DFT results

crystal; symmetry; case; functional; remark; result
palladium silicide; P-62m, #189; substitutional Bi impurity at the Pd site, most favorable crystallographically distinct site; DFT-r2SCAN; not checked against measurements; Bi impurity formation energy, referenced to bulk Bi and bulk Pd 2.43 eV
interstitial Li in amorphous Hf41Si11N48; -; initially placed in the largest voids and relaxed, averaged over sites; PBEsol on r²SCAN geometries; "not checked against measurements; a learned potential made the glass"; solution energy with respect to elemental bulk Li -0.62 eV
interstitial Mg in amorphous Ru80P20; -; initially placed in the largest voids and relaxed, averaged over sites; RPBE on r²SCAN geometries; "not checked against measurements; a learned potential made the glass"; solution energy with respect to elemental bulk Mg 0.51 eV
titanium silicon carbide; P63/mmc, #194; substitutional Os impurity at the C site; optB86b-vdW on r²SCAN geometries; not checked against measurements; dissolution energy of Os with bulk Os and diamond as reference states 6.49 eV
niobium diboride; P6/mmm, #191; interstitial vanadium; DFT-r2SCAN; "not checked against measurements; the ideal crystal is unstable in this method; it pushes an atom of B off its site"; V defect formation energy (reference: elemental bulk V) 7.96 eV
ruthenium monosilicide; Pm-3m, #221; substitutional Ni impurity at the Si site; PBEsol on r²SCAN geometries; "not checked against measurements; may not be converged with the cell's size"; Ni impurity formation energy, referenced to bulk Ni and bulk Si 1.11 eV
interstitial Hf in amorphous Si3N4; -; q = +2, EF = Eg/2 above the VBM, average of the lowest-energy sites of all cells; DD-PBE0 on r²SCAN geometries; "not checked against measurements; a learned potential made the glass; the guest binds to a flaw of the glass in some cells"; incorporation energy relative to an isolated Hf atom -5.96 eV
vanadium nitride; P-6m2, #187; interstitial Pd; DFT-r2SCAN; "not checked against measurements; it pushes an atom of V off its site"; Pd defect formation energy (reference: elemental bulk Pd) 13.30 eV
dimolybdenum carbide; Pbcn, #60; substitutional Y impurity at the Mo site; RPBE on r²SCAN geometries; not checked against measurements; Y impurity formation energy, referenced to bulk Y and bulk Mo 0.70 eV
ScAl; Pm-3m, #221; substitutional Si impurity at the Sc site; DFT-r2SCAN; "not checked against measurements; may not be converged with the cell's size"; Si impurity formation energy, referenced to bulk Si and bulk Sc 1.62 eV
Ni2Al3; P-3m1; Ir on Al's site, the lowest of the inequivalent sites, rich limits set by the pure elements or spontaneous vacancies, ignoring other compounds; DFT-r2SCAN; not checked against measurements; "solution energy of Ir under Ni-rich conditions, relative to bulk Ir 0.27 eV; solution energy of Ir under Al-rich conditions, relative to bulk Ir 1.33 eV"
interstitial Ta impurity in hydrogenated silicon nitride dielectric (amorphous SiN:H, [H] = 20 at.%); -; q = +1, EF = Eg/2 above the VBM, average of the lowest-energy sites of all cells; r²SCAN+rVV10 on r²SCAN geometries; "not checked against measurements; the glass is a bond-switching model; the glass settled further in some cells"; "solution energy with respect to elemental bulk Ta 1.57 eV; incorporation energy relative to an isolated Ta atom -6.74 eV"